Calculated properties

* amorphous SiO2 with 4.1 OH per nm², reaction O-H* + Ru(chd)(CO)3 → O-Ru(CO)3(chd·H)* (Ru(chd)(CO)3 = tricarbonyl(1,3-cyclohexadiene)ruthenium), 1.45 nm² cell: HSE06-D3(BJ)//r2SCAN+rVV10 (remark: r2SCAN+rVV10 missed its lab check on barriers; an approximate top, which may be no true saddle; one patch of a glass that a learned potential made; the slab has a lower form) energy barrier with respect to the adsorbed state 0.91 eV, apparent activation energy relative to the separated reactants -0.14 eV
* dimerized Si(100)-(2×1) slab bearing one OH per dimer along one side of the row and one H per dimer along the other, reaction O-H* + MoO2Cl2 → O-MoO2Cl* + HCl, 1.18 nm² supercell: HSE06-D3(BJ)//r2SCAN+rVV10 (remark: r2SCAN+rVV10 missed its lab check on barriers) energy barrier with respect to the adsorbed state 0.76 eV, apparent activation energy relative to the separated reactants -0.29 eV